formula, space group, system, method, remark, result
triclinic PdGaCl6, P-1, -, GAM, "doubtful: the average over energy may be far from the value at the Fermi level itself, and can even change the other way", density of states within about 0.2 eV of the Fermi level 0.640 states/eV per atom
Li5RhO4, C2/m, -, TM, -, density of states within about 0.2 eV of the Fermi level 0.215 states/eV per atom; spin polarisation near the Fermi level -99.95 %; largest spin moment on one atom 1.338 μB
tetragonal Ti3MoRu3Co, P4mm, -, DFT (LDA), -, density of states within about 0.2 eV of the Fermi level 0.710 states/eV per atom; spin polarisation near the Fermi level -13.39 %; largest spin moment on one atom 0.626 μB
rhombohedral MgTcF6, R-3, pressure: 5 GPa, MS0, "doubtful: the average over energy may be far from the value at the Fermi level itself, and can even change the other way", density of states within about 0.2 eV of the Fermi level 1.296 states/eV per atom
monoclinic V2ReS6, Cm, +0.75% [010] uniaxial strain, rVV10, -, "density of states within about 0.2 eV of the Fermi level 0.468 states/eV per atom; energy relative to the unstrained cell 0.512 meV/atom; uniaxial stress, positive in tension 1.290 GPa"
tetragonal Hf5Os4Co, P4/mmm, -, DFT-PBEsol, -, density of states within about 0.2 eV of the Fermi level 0.386 states/eV per atom
MnB, Cmcm, -, DFT-r2SCAN, -, density of states within about 0.2 eV of the Fermi level 0.296 states/eV per atom; mean Fermi velocity 3.458 10⁵ m/s; spin polarisation near the Fermi level 2.25 %; largest spin moment on one atom 2.186 μB
tetragonal V3Mo4, I4/mmm, (110)-plane biaxial strain: +1.5%, MS-PBEl, -, density of states within about 0.2 eV of the Fermi level 0.622 states/eV per atom
rhombohedral BaMoF6, R-3, sheared by +3.38% between the [11-20] and [0001] axes, MS-B86bl, "doubtful: the average over energy may be far from the value at the Fermi level itself, and can even change the other way", density of states within about 0.2 eV of the Fermi level 1.000 states/eV per atom
tetragonal Cs2TlGaCl6, P4/mmm, -, DFT-PBEsol, -, density of states within about 0.2 eV of the Fermi level 0.183 states/eV per atom
tetragonal YCoIn5, P4/mmm, +1.6% [001] uniaxial strain, DFT-r2SCAN, -, "density of states within about 0.2 eV of the Fermi level 0.337 states/eV per atom; energy relative to the unstrained cell 1.900 meV/atom; uniaxial stress, positive in tension 1.657 GPa"
tetragonal Co2PdMn4, I4mm, -, DFT-PBEsol, not the ground state; doubtful, density of states within about 0.2 eV of the Fermi level 1.248 states/eV per atom; spin polarisation near the Fermi level 23.75 %; largest spin moment on one atom 1.511 μB